Simulation summary

* polar orthorhombic (Pca21) ZrO2 with Ce on 12.5% of the cation sites, (111) film at -2% biaxial strain, one quasi-random Zr28Ce4O64 cell: r2SCAN+rVV10 effective number of nearest neighbors of Ce 6.8, d_mean(Ce), bond length 2.263 Å, effective number of nearest neighbors of Zr 6.7, d_mean(Zr), bond length 2.137 Å, effective number of nearest neighbors of O 3.4, d_mean(O), bond length 2.147 Å
* Ce-doped monoclinic HfO2 (space group P21/c), 6.25% of cation sites, with the dopants filling adjacent cation planes one after another normal to the b axis of the polar phase, stress-free, Hf30Ce2O64 cell: r2SCAN+rVV10 effective number of nearest neighbors of Ce 6.7, d_mean(Ce), bond length 2.252 Å, effective number of nearest neighbors of Hf 6.7, d_mean(Hf), bond length 2.129 Å, effective number of nearest neighbors of O 3.4, d_mean(O), bond length 2.136 Å
* tetragonal HfO2 in P42/nmc with Ce on 12.5% of cation sites, dopants filling adjacent cation planes in sequence, normal to b of the polar phase, stress-free, Hf28Ce4O64 cell: r2SCAN+rVV10 effective number of nearest neighbors of Ce 7.8, d_mean(Ce), bond length 2.301 Å, effective number of nearest neighbors of Hf 6.5, d_mean(Hf), bond length 2.140 Å, effective number of nearest neighbors of O 3.3, d_mean(O), bond length 2.160 Å
* tetragonal (P42/nmc) ZrO2 with Ce on 6.25% of the cation sites, clamped to the polar phase's (001) plane at 0% biaxial strain, in its own lowest orientation, one quasi-random Zr30Ce2O64 cell: r2SCAN+rVV10 effective number of nearest neighbors of Ce 7.4, d_mean(Ce), bond length 2.292 Å, effective number of nearest neighbors of Zr 6.4, d_mean(Zr), bond length 2.150 Å, effective number of nearest neighbors of O 3.2, d_mean(O), bond length 2.158 Å
* Ce-doped t-Hf0.5Zr0.5O2 (P42/nmc, 6.25% Ce on cation sites), clamped to the polar phase's (001) plane at 0% biaxial strain, in its own lowest orientation, one quasi-random Hf15Zr15Ce2O64 cell: r2SCAN+rVV10 effective number of nearest neighbors of Ce 7.5, d_mean(Ce), bond length 2.293 Å, effective number of nearest neighbors of Hf 6.3, d_mean(Hf), bond length 2.134 Å, effective number of nearest neighbors of Zr 6.5, d_mean(Zr), bond length 2.150 Å